1. orthorhombic TiCoAs (Pnma, #62), substitutional Zr impurity at the Ti site (Zr_Ti), substitution level 1/8: DFT-HSE06 average DOS within approximately ±0.4 eV of the Fermi level 0.251 states/eV per atom
2. triclinic ZrTiTa2Sn2Te12 (P1, #1): DFT-HSE06 (remark: doubtful: it includes the strain energy of another functional's geometry) ΔE_mix vs. Cm ZrTaSnTe6 and Cm TiTaSnTe6 2.025 meV atom⁻¹